Simulation summary

cubic perovskite SrNbO3 (Pm-3m) by DFT (r2SCAN) => lowest Drude plasma frequency in any crystal direction 4.83 eV, maximum plasma frequency over all directions 4.83 eV, root-mean-square Fermi speed ⟨v_F²⟩^(1/2) 7.00 10⁵ m/s, ρλ 14.7 10⁻¹⁶ Ω m², ρ_0λ along the optimal transport axis 14.7 10⁻¹⁶ Ω m², resistivity × electron MFP, worst axis 14.7 10⁻¹⁶ Ω m²